When the manganese-zinc pair (Mn_Ga–Zn_Ga) in gallium nitride (charge 0, spin 3/2, about Cs symmetry, nucleus: N with 1 Mn at 1.81 Å, 2 Ga at 1.97 Å and 1 Zn at 2.13 Å, 1.81 Å from the atom with the most spin) is calculated with hybrid DFT (HSE06), the ¹⁴N principal hyperfine coupling constant (smallest in magnitude) is -0.63 MHz, the principal component of A(¹⁴N) with the second-largest magnitude is -3.66 MHz, the largest-magnitude principal value of the ¹⁴N hyperfine tensor is -9.01 MHz and the core-polarization correction to the ¹⁴N Fermi-contact hyperfine coupling is 2.50 MHz. When the hafnium-silicon pair (Hf_Si–Si_N) in β-silicon nitride (charge -2, spin 1/2, on the N site with 3 Si at a mean 1.74 Å, about C1 symmetry, nucleus: N with 3 Si at 1.70 to 1.81 Å, 4.16 Å from the atom with the most spin) is calculated with hybrid DFT (HSE06), the ¹⁴N principal hyperfine coupling constant (smallest in magnitude) is 18.2 MHz, the principal component of A(¹⁴N) with the second-largest magnitude is 18.3 MHz, the largest-magnitude principal value of the ¹⁴N hyperfine tensor is 24.7 MHz and the core-polarization correction to the ¹⁴N Fermi-contact hyperfine coupling is -1.75 MHz. We ran hybrid DFT (HSE06) on magnesium substituting for boron (Mg_B) in c-boron nitride (charge 0, spin 1/2, about C3v symmetry, nucleus: N with 4 B at 1.56 to 1.57 Å, 2.34 Å from the atom with the most spin, mean of 3 alike) and found that its ¹⁴N principal hyperfine coupling constant (smallest in magnitude) is 0.97 MHz, its principal component of A(¹⁴N) with the second-largest magnitude is 1.05 MHz, its largest-magnitude principal value of the ¹⁴N hyperfine tensor is 14.3 MHz and its core-polarization correction to the ¹⁴N Fermi-contact hyperfine coupling is -4.30 MHz. We ran hybrid DFT (HSE06) on the aluminum-nitrogen pair (Al_In–N_O) in bixbyite indium oxide (charge 0, spin 1/2, on the In site with 6 O at a mean 2.18 Å, about C1 symmetry, nucleus: N with 1 Al at 2.01 Å and 3 In at 2.16 to 2.47 Å, part of the defect and with the most spin) and found that its ¹⁴N principal hyperfine coupling constant (smallest in magnitude) is -13.4 MHz, its principal component of A(¹⁴N) with the second-largest magnitude is -14.1 MHz, its largest-magnitude principal value of the ¹⁴N hyperfine tensor is 94.7 MHz and its core-polarization correction to the ¹⁴N Fermi-contact hyperfine coupling is -37.5 MHz. We ran hybrid DFT (HSE06) on Sc on Al's site next to interstitial H in wurtzite AlN (P63mc) (charge 0, spin 1/2, about Cs symmetry, nucleus: N with 4 Al at 1.89 to 1.93 Å and 1 H at 2.09 Å, 2.09 Å from the atom with the most spin, mean of 2 alike) (remark: this charge is never the stable one) and found that its ¹⁴N principal hyperfine coupling constant (smallest in magnitude) is 8.23 MHz, its principal component of A(¹⁴N) with the second-largest magnitude is 8.26 MHz, its largest-magnitude principal value of the ¹⁴N hyperfine tensor is 19.7 MHz and its core-polarization correction to the ¹⁴N Fermi-contact hyperfine coupling is -3.44 MHz. We ran hybrid DFT (HSE06) on the carbon-phosphorus pair (C_N–P_Si) in sinoite (disilicon dinitride oxide) (charge -1, spin 1/2, about C1 symmetry, nucleus: N with 2 Si at 1.72 to 1.73 Å and 1 P at 1.74 Å, 1.74 Å from the atom with the most spin) (remark: this charge is never the stable one) and found that its ¹⁴N principal hyperfine coupling constant (smallest in magnitude) is 22.5 MHz, its principal component of A(¹⁴N) with the second-largest magnitude is 22.6 MHz, its largest-magnitude principal value of the ¹⁴N hyperfine tensor is 27.3 MHz and its core-polarization correction to the ¹⁴N Fermi-contact hyperfine coupling is -0.84 MHz.